A substitutional lithium atom (LiC) in C (space group No. 227) (net spin 3 μB at charge 0 and 2 μB at charge -1) was studied in r2SCAN meta-GGA (remark: the spin is unsure; such values missed their lab check), where its Franck–Condon energy EFC in final charge state 0, from the ground-state geometry of initial charge state -1 equals 0.17 eV, its Huang–Rhys factor on the q = 0 potential energy surface, starting from the q = -1 structure equals 2.1, its effective phonon energy at charge 0, 0/-1 configuration coordinate equals 78 meV, its Franck–Condon energy EFC in final charge state -1, from the ground-state geometry of initial charge state 0 equals 0.14 eV, its Huang–Rhys factor on the q = -1 potential energy surface, starting from the q = 0 structure equals 1.8 and its effective phonon energy at charge -1, 0/-1 configuration coordinate equals 79 meV.